First-principles data

Calculations on SnLi2Mn in Fm-3m with LAK yield a DOS within ~0.2 eV of EF of 0.323 states/eV per atom, an average electron speed at the Fermi level of 6.656 10⁵ m/s, a spin polarization near the Fermi level of -20.53 % and a highest spin moment of any atom of 4.354 Bohr magnetons.
Calculations on Ni7PtSi4 in P-3m1 (at p = 5 GPa) with r2SCAN meta-GGA yield a cell volume per atom of 10.9 Å³/atom.
In the lab, unstrained ZrC (NaCl type, Fm-3m) shows a Debye temperature of 690 K (from elastic constants). With MACE-MPA-0 (machine-learned potential), we obtain for ZrC in Fm-3m (same cell size and shape as NbC) a longitudinal wave velocity of the polycrystalline aggregate of 9.472 km/s, a transverse wave speed cT in a polycrystalline solid of 5.268 km/s and a θD from elastic constants of 775.9 K.
With MEAM (force field), we obtain for NiCo3Fe4 in P4/mmm a K0 of 205 GPa.